| compound | symmetry | system | functional | remark | result |
|---|---|---|---|---|---|
| ScZrZnAl | P4mm | - | r2SCAN | metallic, and in good metals electrons carry most of the heat | bulk over shear modulus 1.97; longitudinal sound speed 5.67 km/s; transverse sound speed 3.12 km/s; mean sound speed 3.48 km/s; Debye temperature 390 K; minimum lattice thermal conductivity 0.94 W/(m K) |
| MnNpBr5 | C2/c | 237Np Mössbauer spectrum | r2SCAN | - | isomer shift against NpAl2 (Np) 30 mm/s |